First-principles data

Cu3NbSe3S (space group R3m), electrons
functional: r2SCAN with spin–orbit coupling
highest power factor normalised by the relaxation time at 300 K: 14 ×10¹⁰ W/(m K² s)
highest power factor normalised by the relaxation time at 600 K: 32 ×10¹⁰ W/(m K² s)
highest power factor normalised by the relaxation time at 900 K: 41 ×10¹⁰ W/(m K² s)

Ca5ZnO6 (space group C2/m), electrons
functional: HSE06 with spin–orbit coupling
highest power factor normalised by the relaxation time at 300 K: 2.6 ×10¹⁰ W/(m K² s)
highest power factor normalised by the relaxation time at 600 K: 7.2 ×10¹⁰ W/(m K² s)
highest power factor normalised by the relaxation time at 900 K: 16 ×10¹⁰ W/(m K² s)

K2ScSi4O10F (space group I4/m), holes
functional: HSE06 with spin–orbit coupling
highest power factor normalised by the relaxation time at 300 K: 8.9 ×10¹⁰ W/(m K² s)
highest power factor normalised by the relaxation time at 600 K: 10 ×10¹⁰ W/(m K² s)
highest power factor normalised by the relaxation time at 900 K: 9.9 ×10¹⁰ W/(m K² s)

PbS3 (space group P2_1/m), holes
functional: HSE06 with spin–orbit coupling
largest ratio of power factor to scattering time at 300 K with a thermopower of at least 100 μV/K in magnitude: 3.6 ×10¹⁰ W/(m K² s)
largest ratio of power factor to scattering time at 600 K with a thermopower of at least 100 μV/K in magnitude: 9.1 ×10¹⁰ W/(m K² s)
largest ratio of power factor to scattering time at 900 K with a thermopower of at least 100 μV/K in magnitude: 19 ×10¹⁰ W/(m K² s)

CdGa4P4S (space group R3m), electrons
functional: r2SCAN with spin–orbit coupling
highest power factor normalised by the relaxation time at 300 K: 22 ×10¹⁰ W/(m K² s)
highest power factor normalised by the relaxation time at 600 K: 57 ×10¹⁰ W/(m K² s)
highest power factor normalised by the relaxation time at 900 K: 98 ×10¹⁰ W/(m K² s)

Ag2ZnSiTe4 (space group I-4), holes
functional: r2SCAN with spin–orbit coupling
remark: The undoped crystal's own electrons and holes change the coefficient by 10 μV/K or more up to 10¹⁸ per cm³ at 900 K, and the second set's often at heavier doping and lower temperature too. Those values hang on the gap, and on giving electrons and holes the same relaxation time. r2SCAN usually makes a gap too narrow. HSE06 gives these bands a gap of 1.38 eV
largest ratio of power factor to scattering time at 300 K with a thermopower of at least 100 μV/K in magnitude: 5.7 ×10¹⁰ W/(m K² s)

Ru2As3P (space group Pm), holes
functional: HSE06 with spin–orbit coupling
largest ratio of power factor to scattering time at 300 K with a thermopower of at least 100 μV/K in magnitude: 7.7 ×10¹⁰ W/(m K² s)

tetragonal ZrO2, holes
functional: r2SCAN with spin–orbit coupling
highest power factor normalised by the relaxation time at 300 K: 49 ×10¹⁰ W/(m K² s)
highest power factor normalised by the relaxation time at 600 K: 89 ×10¹⁰ W/(m K² s)
highest power factor normalised by the relaxation time at 900 K: 110 ×10¹⁰ W/(m K² s)

Sb2OSeS (space group C2/m), holes
functional: HSE06 with spin–orbit coupling
highest power factor normalised by the relaxation time at 300 K: 13 ×10¹⁰ W/(m K² s)
highest power factor normalised by the relaxation time at 600 K: 25 ×10¹⁰ W/(m K² s)
highest power factor normalised by the relaxation time at 900 K: 34 ×10¹⁰ W/(m K² s)

MgSeO4 (space group Pnma), electrons
functional: HSE06 with spin–orbit coupling
highest power factor normalised by the relaxation time at 300 K: 3.0 ×10¹⁰ W/(m K² s)
highest power factor normalised by the relaxation time at 600 K: 8.2 ×10¹⁰ W/(m K² s)
highest power factor normalised by the relaxation time at 900 K: 15 ×10¹⁰ W/(m K² s)

SrMgP2O7 (space group P2_1/c), electrons
functional: HSE06 with spin–orbit coupling
highest power factor normalised by the relaxation time at 300 K: 2.9 ×10¹⁰ W/(m K² s)
highest power factor normalised by the relaxation time at 600 K: 8.1 ×10¹⁰ W/(m K² s)
highest power factor normalised by the relaxation time at 900 K: 14 ×10¹⁰ W/(m K² s)

K3NaCr2O8 (space group P-3m1), holes
functional: r2SCAN with spin–orbit coupling
remark: The holes are so heavy that they may hop rather than move in bands, which the calculation assumes
highest power factor normalised by the relaxation time at 300 K: 22 ×10¹⁰ W/(m K² s)
highest power factor normalised by the relaxation time at 600 K: 25 ×10¹⁰ W/(m K² s)
highest power factor normalised by the relaxation time at 900 K: 24 ×10¹⁰ W/(m K² s)

SrGeV2O8 (space group C2/c), holes
functional: HSE06 with spin–orbit coupling
highest power factor normalised by the relaxation time at 300 K: 10 ×10¹⁰ W/(m K² s)
highest power factor normalised by the relaxation time at 600 K: 16 ×10¹⁰ W/(m K² s)
highest power factor normalised by the relaxation time at 900 K: 18 ×10¹⁰ W/(m K² s)

Sr(ClO4)2·4H2O (space group P-1), electrons
functional: r2SCAN with spin–orbit coupling
highest power factor normalised by the relaxation time at 300 K: 3.1 ×10¹⁰ W/(m K² s)
highest power factor normalised by the relaxation time at 600 K: 8.7 ×10¹⁰ W/(m K² s)
highest power factor normalised by the relaxation time at 900 K: 16 ×10¹⁰ W/(m K² s)

AgGa(SeO4)2 (space group C2/m), holes
functional: HSE06 with spin–orbit coupling
remark: The holes are so heavy that they may hop rather than move in bands, which the calculation assumes
highest power factor normalised by the relaxation time at 300 K: 12 ×10¹⁰ W/(m K² s)
highest power factor normalised by the relaxation time at 600 K: 11 ×10¹⁰ W/(m K² s)
highest power factor normalised by the relaxation time at 900 K: 11 ×10¹⁰ W/(m K² s)

ScIn(BO3)2 (space group R-3), holes
functional: r2SCAN with spin–orbit coupling
highest power factor normalised by the relaxation time at 300 K: 21 ×10¹⁰ W/(m K² s)
highest power factor normalised by the relaxation time at 600 K: 45 ×10¹⁰ W/(m K² s)
highest power factor normalised by the relaxation time at 900 K: 57 ×10¹⁰ W/(m K² s)

Ba2UO2(PO4)2 (space group P-1), electrons
functional: r2SCAN with spin–orbit coupling
remark: The electrons are so heavy that they may hop rather than move in bands, which the calculation assumes
highest power factor normalised by the relaxation time at 300 K: 0.24 ×10¹⁰ W/(m K² s)
highest power factor normalised by the relaxation time at 600 K: 0.13 ×10¹⁰ W/(m K² s)
highest power factor normalised by the relaxation time at 900 K: 0.094 ×10¹⁰ W/(m K² s)

Ag2S2O7 (space group P-1), holes
functional: r2SCAN with spin–orbit coupling
remark: The holes are so heavy that they may hop rather than move in bands, which the calculation assumes
highest power factor normalised by the relaxation time at 300 K: 7.9 ×10¹⁰ W/(m K² s)
highest power factor normalised by the relaxation time at 600 K: 8.4 ×10¹⁰ W/(m K² s)
highest power factor normalised by the relaxation time at 900 K: 7.4 ×10¹⁰ W/(m K² s)

Sr2SnSbP (space group P21/m), electrons
functional: HSE06 with spin–orbit coupling
largest ratio of power factor to scattering time at 300 K with a thermopower of at least 100 μV/K in magnitude: 3.0 ×10¹⁰ W/(m K² s)
largest ratio of power factor to scattering time at 600 K with a thermopower of at least 100 μV/K in magnitude: 10 ×10¹⁰ W/(m K² s)

Ag3SiF7 (space group Cm), electrons
functional: HSE06 with spin–orbit coupling
highest power factor normalised by the relaxation time at 300 K: 3.3 ×10¹⁰ W/(m K² s)
highest power factor normalised by the relaxation time at 600 K: 9.0 ×10¹⁰ W/(m K² s)
highest power factor normalised by the relaxation time at 900 K: 16 ×10¹⁰ W/(m K² s)

brushite (CaHPO4·2H2O), holes
functional: HSE06 with spin–orbit coupling
remark: The holes are so heavy that they may hop rather than move in bands, which the calculation assumes
highest power factor normalised by the relaxation time at 300 K: 8.5 ×10¹⁰ W/(m K² s)
highest power factor normalised by the relaxation time at 600 K: 8.0 ×10¹⁰ W/(m K² s)
highest power factor normalised by the relaxation time at 900 K: 6.6 ×10¹⁰ W/(m K² s)

Bi2WO4(TeO3)2 (space group C2/c), electrons
functional: HSE06 with spin–orbit coupling
highest power factor normalised by the relaxation time at 300 K: 8.6 ×10¹⁰ W/(m K² s)
highest power factor normalised by the relaxation time at 600 K: 12 ×10¹⁰ W/(m K² s)
highest power factor normalised by the relaxation time at 900 K: 13 ×10¹⁰ W/(m K² s)

Sr2SnO2Se2 (space group C2/m), electrons
functional: r2SCAN with spin–orbit coupling
highest power factor normalised by the relaxation time at 300 K: 17 ×10¹⁰ W/(m K² s)
highest power factor normalised by the relaxation time at 600 K: 37 ×10¹⁰ W/(m K² s)
highest power factor normalised by the relaxation time at 900 K: 55 ×10¹⁰ W/(m K² s)

Bi2MgO4 (space group C2/m), holes
functional: HSE06 with spin–orbit coupling
highest power factor normalised by the relaxation time at 300 K: 12 ×10¹⁰ W/(m K² s)
highest power factor normalised by the relaxation time at 600 K: 27 ×10¹⁰ W/(m K² s)
highest power factor normalised by the relaxation time at 900 K: 43 ×10¹⁰ W/(m K² s)